Q: What does PBEsol on r2SCAN+rVV10 geometries give for a free-standing ZrO2 slab (parent phase: monoclinic P21/c, orientation: (001), cation layers: 6) (bare 2×1 supercell of 54 Å² with 2 Gd substituting for Zr and 1 O vacancy, dopants in cation layer 2 from the surface) (remark: the same calculation in r2SCAN+rVV10 missed its lab check; includes a lasting rearrangement of the host; includes the doped film's leaving its phase with the dopants in the middle)?
A: The energy change on dopant segregation from the film center (negative if energetically preferred) is -0.254 eV per Gd.

Task: estimate the LDA on r2SCAN+rVV10 geometries result for a free-standing (101) slab of tetragonal (P42/nmc) Hf0.5Zr0.5O2 with 6 cation layers (indexed on a 3.6 × 3.6 × 5.2 Å cell, Hf and Zr in alternate planes, with 2 H2O taken up on each face, doped with 2 Gd for Hf and 1 O vacancy per 45 Å² cell, dopants in the outermost cation layer at the face with the higher vacuum level before doping) (remark: the same calculation in r2SCAN+rVV10 missed its lab check).
Answer: energy change on dopant segregation from the film center (negative if energetically preferred) -0.251 eV per Gd